ωB97M-V/SMD//B3LYP-D4 with 12 explicit outer waters gives the conversion of aqueous [VO(H2O)5]²⁺ to [VO(H2PO4)(H2O)4]⁺ by uptake of H2PO4⁻ and loss of H2O (ligand, in any protonation state: phosphate) (remark: this method missed its lab check; the method's mean absolute error on like measurements is 2.5 log units; a structure keeps a stray imaginary mode) a log₁₀ K_bind (25 °C) of 2.1 and a standard free energy of reaction (ΔG°_r, 25 °C) of -12.3 kJ mol⁻¹.

r2SCAN+rVV10//rev-vdW-DF2 predicts that the reaction CH3CH2I* → CH2CH2I* + H* on Ir(111) precovered with 11.6 F per nm² (1.03 nm² cell) (remark: not checked against measurements) has a reaction energy at infinite separation of the adsorbed species of -0.12 eV.

DD-r2SCAN gives the C–Fe complex (C_O–Fe_Ga) in monoclinic Ga2O3 (in its lowest form at each charge) (remark: the supercell may bias an open shell's anisotropy; not checked against measurements) a lowest eigenvalue of the elastic dipole tensor in charge state +1, with the Fermi level at the VBM (positive for lattice expansion) of -3.9 eV, a middle eigenvalue of the elastic dipole tensor, charge state +1, EF at the valence band maximum (positive for lattice expansion) of 10.9 eV and a most positive principal value of the elastic dipole tensor for charge state +1, Fermi level pinned at the VBM (positive for an expansive defect) of 13.2 eV.

optB86b-vdW on r2SCAN geometries predicts that dissolved Be in Al3Sc in Pm-3m (rich limits set by the pure elements or spontaneous vacancies, ignoring other compounds) (remark: the same calculation in r2SCAN missed its lab check) has an equilibrium Ea for Al-vacancy-assisted diffusion from the ground-state site, Al-rich of 2.51 eV and an activation energy for Al-vacancy-mediated diffusion at equilibrium under Sc-rich conditions, referenced to the most stable site of 1.87 eV.

optB88-vdW//rev-vdW-DF2 predicts that Al(Me-amd)Cl2 adsorbed on Al/Cu-terminated θ-CuAl2(101) (Me-amd: N,N'-dimethylacetamidinate) (remark: the same calculation in rev-vdW-DF2 missed its lab check; some starts fell apart, so it may be short-lived) has an adsorption energy E_ads (negative = bound) of -1.61 eV and a formation energy relative to Al(s), CH4(g), NH3(g), HCl(g) and H2(g) of -1.02 eV.

r2SCAN+rVV10 predicts that the etch step (*GeH)(*Si)2SiH + HF(g) → (*Si)2SiHF + *GeH2 (HF breaking the Si-Ge dimer bond) on H/Si0.5Ge0.5(100)-(2×1) at a coverage of one H on each dimer atom (at the Si that starts bonded to H at 1.49, Si at 2.35, Si at 2.36 and Ge at 2.46 Å, whose 2.46 Å bond breaks, 1.22 nm² cell) (remark: not checked against measurements; one random arrangement of the alloy) has an energy change on adsorption of the intact reactant (negative if bound) of -0.24 eV.

r²SCAN gives an N vacancy near the interface of amorphous Al2O3 on amorphous Si3N4 (1.2 Å into the amorphous Si3N4 from interface 2, at a site bonded to 3 Si, Fermi level at the VBM of amorphous Si3N4, against N2 molecules) (remark: one site in one model; not checked against measurements) a defect formation energy in charge state -1 of 6.49 eV.

HSE06 on r2SCAN geometries gives a Ga atom (bonded to 4 O; 2.98 Å from the defect) at interstitial H (charge -1; as a hydroxyl; nearest metals Zn at 2.3 Å, Zn at 2.3 Å, Zn at 2.6 Å, Zn at 2.7 Å and In at 2.8 Å) in amorphous mixed oxide of indium, gallium and zinc in the atomic proportions 1:3:6 (remark: such values missed their lab check; a learned potential made the glass; metals trap two of the electrons, and in HSE06 such forms are almost never as stable as charge +1) a ⁷¹Ga C_Q of -14.2 MHz.

BEEF-vdW on rev-vdW-DF2 geometries gives an ordered monolayer of the alcohol C8H18O (R-OH → RO* + H*, R = octyl, H* on a surface anion) on bare wurtzite ZnO(10-10) (3.98 molecules per nm², 2 per cell) (remark: not checked against measurements; protons moved, so the layer isn't quite the equation's product) an energy change per molecule on reaction of the gas with the uncoated surface (negative if energy is released) of -1.59 eV.

LAK on r2SCAN geometries gives an O atom (bonded to 1 In, 2 Ga and 1 Zn; 2.68 Å from the defect) at interstitial H (charge -1; as a hydroxyl; nearest metals Ga at 2.4 Å, Zn at 2.5 Å, In at 2.6 Å, Zn at 2.8 Å and Zn at 2.8 Å) in amorphous mixed oxide of indium, gallium and zinc in the atomic proportions 1:3:2 (remark: such values missed their lab check; a learned potential made the glass; metals trap two of the electrons, and in HSE06 such forms are almost never as stable as charge +1) a ¹⁷O quadrupole coupling constant (C_Q) of -2.92 MHz.

r2SCAN on HSE06 geometries gives Zn replacing La in hexagonal La2O3 in P-3m1 (charge +2, spin 3/2, about C3v symmetry, nucleus: Zn with 4 O at 2.00 to 2.06 Å, part of the defect, 3.36 Å from the atom with the most spin) (remark: a lower, rearranged state exists; the ground state is unsure) a ⁶⁷Zn quadrupolar coupling constant CQ of 19.6 MHz and a spin density integrated over the atom's Voronoi cell of -0.009 electrons.

HSE06 (partly with r2SCAN force constants) + T-matrix and Boltzmann transport gives oxygen vacancies in m-ZrO2 (threefold O site, neutral, 1e20 defects/cm³, averaged over directions) (remark: the same calculation in r2SCAN missed its lab check; the change in the bonds probably reaches beyond the atoms calculated; the host's anharmonic force constants fit less well than usual; a lower structure may have been missed; this charge state may not be the stable one) a lattice contribution to the thermal conductivity at 200 K of 14.5 W m-1 K-1, a lattice contribution to the thermal conductivity at 400 K of 7.34 W m-1 K-1 and a lattice contribution to the thermal conductivity at 600 K of 5.16 W m-1 K-1.

r2SCAN+rVV10 predicts that the band of the rock of CH3 bonded to C (2 modes per cell) at the reacting site before the step Et* → CH2=CH2* + H* (earlier: Et is adsorbed alone) on Ru(0001) with no preadsorbed species (1.0 nm² cell) (remark: such values missed their lab check in r2SCAN+rVV10) has a lowest harmonic normal-mode frequency within the band of 986 1/cm and a harmonic wavenumber of the highest mode in the band of 996 1/cm.

r2SCAN+rVV10 gives a shorted capacitor of wurtzite Al0.67Sc0.33N (0001) between Mo(110) electrodes (8 cation planes thick, ordered alloy with zigzag chains of the rarer cation, bcc Mo strained to fit the film, abrupt single-domain model, polarized from bottom to top, with one N vacancy in the outermost layer at the top interface, one per 83 Å², neutral cell, planes counted from the interface that the polarization points away from) (remark: not checked against measurements) a mean QTAIM charge of the cations in cation plane 1 of 2.18 e, a mean QTAIM charge of the cations in cation plane 2 of 2.23 e, a mean QTAIM charge of the cations in cation plane 3 of 2.23 e, a mean QTAIM charge of the cations in cation plane 4 of 2.23 e, a mean QTAIM charge of the cations in cation plane 5 of 2.23 e and a mean QTAIM charge of the cations in cation plane 6 of 2.22 e.

PBEsol on rescaled r2SCAN geometries predicts that cleavage through a sheet of interstitial B in the (111) plane of Al in Fm-3m (3.63 B per nm² or 1 per 4 primitive cells of the plane, neutral cell, cut between atomic planes 2.30 Å apart) (remark: not checked against measurements) has a segregation energy per B atom from the bulk to the relaxed fracture surface (negative for an embrittler) of -0.05 eV, a relative shift of the relaxed separation work from the pure-crystal value of -1.6 % and a relaxed work of separation W_sep (both surfaces combined) of 1.924 J/m2.

RPBE//rev-vdW-DF2 gives the decomposition of surface-bound MoOCl4 to surface-bound MoOCl3 and Cl on Mo(110) with 14.3 coadsorbed Al atoms per nm² (1.12 nm² cell) an apparent activation barrier, referenced to the gas-phase reactant of -2.29 eV.

HSE06 on r2SCAN geometries predicts that the recoil ejection of HfF from the surface of initially bare amorphous HfO2, with O replaced by 2 F at 0.8 per nm² (kick along the outward normal to the group HfF as a whole with ligands that it shared with its neighbours, which has 5 Hf-O and 1 F-Hf bonds to the surface and whose Hf lies 1.08 Å below the highest atom, 1.19 nm² cell at 0 K) (remark: not checked against measurements; a learned potential made the glass) has an unrelaxed binding energy of HfF (cost of removal as a neutral unit, all atoms fixed) of 20.43 eV.

collision-limit rate theory on r2SCAN-D4//ωB97X-D3(BJ) predicts that the gas-phase reaction Nb(OH)3F2 + H2O → Nb(OH)4F + HF (remark: the same calculation in ωB97M-V missed its lab check on rates; no saddle was found, and the real rate may be far lower) has a log10 of an upper limit on the rate constant (cm³ molecule⁻¹ s⁻¹) at 100 °C in the high-pressure limit of -15.8, a log10 of an upper limit on the rate constant (cm³ molecule⁻¹ s⁻¹) at 200 °C in the high-pressure limit of -14.5, a log10 of an upper limit on the rate constant (cm³ molecule⁻¹ s⁻¹) at 300 °C in the high-pressure limit of -13.7 and a log10 of an upper limit on the rate constant (cm³ molecule⁻¹ s⁻¹) at 400 °C in the high-pressure limit of -13.0.

r2SCAN+rVV10 predicts that GaN:Zn,Si (8.33 and 8.33 cat%, respectively), layered hexagonal structure with the layers fixed flat (clamped to the wurtzite phase's (0001) plane at 0% biaxial strain, one quasi-random Ga40Zn4Si4N48 cell) has an effective coordination of Ga atoms of 3.1, an average bond length lav of Ga of 1.853 Å, an effective coordination of Zn atoms of 3.1, an average bond length lav of Zn of 1.893 Å, an effective coordination of Si atoms of 3.3 and an average bond length lav of Si of 1.727 Å.

r2SCAN+rVV10//rev-vdW-DF2 predicts that F transfer from adsorbed SiFI2 to the Ni/Si-terminated NiSi(010) surface (unit cell with b < a < c) to give SiI2* and F* (remark: the same calculation in rev-vdW-DF2 missed its lab check; further bonds break past the saddle) has an activation energy from the adsorbed reactant of 0.63 eV.

r2SCAN+rVV10 gives a single Ag adatom on 1.5% biaxially tensile-strained Ta(110) (remark: this method missed its lab check on metal adatoms) an energy change on adsorbing an isolated atom on the surface (negative if bound) of -3.451 eV.

r2SCAN+rVV10 predicts that cleavage along the (10-10) plane of SnS2 in P-3m1 (1T polytype, cut between atomic planes 1.06 Å apart, with S outermost on both sides) has a tensile stress across the cleavage plane when rigidly opened by 0.15 Å of 7.12 GPa, a tensile stress across the cleavage plane when rigidly opened by 0.3 Å of 10.9 GPa, a tensile stress across the cleavage plane when rigidly opened by 0.45 Å of 12.3 GPa, a tensile stress across the cleavage plane when rigidly opened by 0.51 Å of 12.4 GPa, a tensile stress across the cleavage plane when rigidly opened by 0.6 Å of 12.2 GPa and a tensile stress across the cleavage plane when rigidly opened by 0.8 Å of 10.8 GPa.

ωB97M-V/SMD//B3LYP-D4 gives aqueous-phase oxidation of the Ge-H bond in the GeH(GeH3)(OH)-H cluster model of Ge by the HO2⁻ anion (3 further explicit waters, etchant at 1 mol/L, an alternative to the lowest path found, one-step oxidation) (remark: this method missed its lab check; probably too high, as this functional overestimates saddles with a long O-O bond; ωB97M-V's barriers for Ge and SiGe are far above those from measured etch rates) a Gibbs free energy barrier at 25 °C (largest rise from the reactants or any preceding minimum) of 112.8 kJ mol⁻¹.

optB88-vdW on rev-vdW-DF2 geometries gives an ordered monolayer of the carboxylic acid C5H10O2 (R-COOH → RCOO* + ½ H2, R = butyl) on bare (110)-oriented niobium surface (remark: not checked against measurements; a small difference, which magnifies errors; at one density or more, a carboxylate has bent over, and binds through its carbon too) a reaction energy ΔEr per molecule inserted into the monolayer (from 3.72 to 4.34 molecules/nm², negative if downhill) of -3.1 eV and a reaction energy ΔEr per molecule inserted into the monolayer (from 4.34 to 5.21 molecules/nm², negative if downhill) of -2.8 eV.

rev-vdW-DF2 predicts that interstitial C in the subsurface of Si/Ti-terminated TiSi(210) (axes b < c < a, 1.0 C atoms/nm², most stable site up to 2.15 Å deep) (remark: a host atom moved far off its site) has a maximum atomic displacement d_max in the host of 1.24 Å and a host deformation energy of 1.57 eV.

CCSD(T)//ωB97X-D3(BJ) gives the gas-phase dissociation Te(NHMe)(NEtMe) → Te(NEtMe) + NHMe (remark: not checked against measurements) a BDE at 0 K of 2.05 eV.

PBEsol ΔSCF on r2SCAN+rVV10 geometries predicts that a C atom (in CH3Al; bonded to 3 H and Al, and to Ti of the surface) of the adsorbed product of the step AlMe2* → AlMe* + Me* (earlier: AlMe3 monomer dissociates at its bond to Me) on pristine TiN(100) (coverage 0.86 per nm²) (remark: not checked against measurements; the program warned about the relaxation's electronic state; the product may have lower forms) has a C 1s CLS (reference: C bonded to 3 H and Al in TMAl gas, WF of the adsorbate-free surface added) of -2.65 eV.

ωB97M-V/SMD//B3LYP-D4 gives the aqueous cleavage of the Ge-O bond of Ge(OH)3-OGe(OH)3 (a cluster model of GeO2) by acid hydrolysis with H3O⁺ (1 further explicit water, etchant at 1 mol/L, associative path) (remark: this method missed its lab check; with so few waters the separated reactants lie too high, so the etchant seems too reactive) a product complex (PC) electronic energy relative to infinitely separated reactants of -37.1 kJ mol⁻¹.

HSE06 gives the Si–Si complex (Si_Hf–Si_Hf) in ordered Hf0.5Zr0.5O2 in Pc (polar orthorhombic phase, Hf and Zr in alternate (001) planes, charge -1, spin 1/2, about C1 symmetry, nucleus: Hf with 7 O at 2.01 to 2.27 Å, 3.42 Å from the atom with the most spin) (remark: this charge is never the stable one) a spin density integrated over the atom's Voronoi cell of 0.060 electrons, a p-projected spin magnetization within the atom's PAW sphere of 0.001 electrons and a d-orbital spin population in the atom's PAW sphere of 0.048 electrons.

r²SCAN predicts that an O-vacancy–H complex, i.e. one H sitting in V_O, in a-In2O3 (150 atoms per supercell) (mean over sites) (remark: a learned potential made the glass; not checked against measurements; only 5 of 12 sites gave a value; in r2SCAN it would probably ionise first at some sites) has an easiest single-hop barrier for conversion of metal-bound hydrogen to hydroxyl, charge state +1 of 1.03 eV.

transition-state theory with Eckart tunneling on PBE0-D3(BJ)//ωB97X-D3(BJ) predicts that the gas-phase abstraction Cu(hfac)(vtms) + OH → Cu(Si(CH2)(CH3)2(CHCH2))(hfac) + H2O (hfac: hexafluoroacetylacetonate, vtms: vinyltrimethylsilane, SiC5H12) (remark: not checked against measurements; overstated, as the saddle lies below the reactants) has a log10 k at 100 °C (high-pressure limit, k in cm³ molecule⁻¹ s⁻¹) of -9.5, a log10 k at 200 °C (high-pressure limit, k in cm³ molecule⁻¹ s⁻¹) of -10.2, a log10 k at 300 °C (high-pressure limit, k in cm³ molecule⁻¹ s⁻¹) of -10.8 and a log10 k at 400 °C (high-pressure limit, k in cm³ molecule⁻¹ s⁻¹) of -11.2.

HSE06 predicts that Si on Al's site next to a vacancy of N in wurtzite AlN in P63mc (net spin 1 μB at charge -1 and 0 μB at charge -2, in a metastable form at charge -1) (remark: one charge is never the lowest (negative U); such values missed their lab check) has a 0 K emission peak width (FWHM) for capture of a VBM hole by the -2 charge state of 0.50 eV.